Computed values

According to r2SCAN+rVV10, C8H13N2O5P in Pc has a 44 component of the elastic stiffness tensor in Voigt notation of 10.5 GPa, a 55 component of the elastic stiffness tensor in Voigt notation of 2.7 GPa, a 66 component of the elastic stiffness tensor in Voigt notation of 11.5 GPa, a 15 component of the elastic stiffness tensor in Voigt notation of -1.0 GPa, a 25 component of the elastic stiffness tensor in Voigt notation of -1.9 GPa and a 35 component of the elastic stiffness tensor in Voigt notation of 0.8 GPa.
At the r2SCAN+U level, Rb2NpBr4F2 in C2/m shows a minimum Np–F interatomic distance of 2.09 Å, a minimum Np–Br interatomic distance of 2.81 Å and a minimum Rb–F interatomic distance of 2.93 Å.
According to r2SCAN meta-GGA, Zr2Co6C in No. 225 has a saturation magnetic polarisation J_s of 0.22 T and a DOS spin polarization at E_F of -82 %.
According to HSE06 hybrid DFT, Am5S6 in No. 12 has a theoretical energy gap of 0.00 eV.
According to r2SCAN+U, Ni2FeV3(PO4)6 in P1 has an energy above the convex hull of 17 meV per atom and a density of 3.50 g/cm3.
At the r2SCAN meta-GGA level, CaCePt2As2 in P-3m1 shows a volume-normalised absorption cross-section of a small spherical particle in water over 400–700 nm of 18 μm²/μm³ and a volume-normalised absorption cross-section of a small spherical particle in water over 700–1350 nm of 6.6 μm²/μm³.
According to r2SCAN+rVV10 shifted to the HSE06 gap, C18H15NO4 in No. 2 has a direct absorption edge (α = 1 μm⁻¹) of 2.86 eV, a theoretical offset of the absorption onset above the band gap of 0.15 eV, a direct absorption edge (α = 10 μm⁻¹) of 2.89 eV, an α_dir(589 nm) of 0.00 per μm and a theoretical maximum power conversion efficiency of a 0.5 μm thick solar cell from direct absorption of 5.9 %.
According to r2SCAN meta-GGA, Ac3Al5SnO14 in No. 150 has a r2SCAN band gap without spin-orbit coupling of 4.54 eV.
At the r2SCAN+rVV10 level, C17H12BrNO in No. 2 shows a N 2p electron count per atom (filled states) of 3.7, a band center ε_2p − E_VBM of occupied N states of -6.17 eV, a Br 4p electron count per atom (filled states) of 5.0 and a band center ε_4p − E_VBM of occupied Br states of -2.51 eV.
According to r2SCAN+rVV10, CaZn(TeO3)2 in C2/c has a Zn 3d electron count per atom (filled states) of 9.9, a band center ε_3d − E_VBM of occupied Zn states of -4.50 eV, a Te 5s electron count per atom (filled states) of 1.3, a band center ε_5s − E_VBM of occupied Te states of -7.98 eV, a Te 5p electron count per atom (filled states) of 2.0 and a band center ε_5p − E_VBM of occupied Te states of -4.13 eV.
At the r2SCAN meta-GGA level, Ta5Nb6Pd in No. 71 shows a plasma energy of 5.46 eV, an rms electron group velocity at E_F of 4.56 ×10⁵ m/s, a λ × ρ_0 of 8.18 ×10⁻¹⁶ Ω m², a lowest plasma frequency ω_p of 4.91 eV, an ω_p,max of 6.37 eV and a ρλ product along the best axis of 6.34 ×10⁻¹⁶ Ω m².
According to r2SCAN meta-GGA, BaAuSn4 in No. 63 has a mean atomic volume of 28.9 Å^3/atom.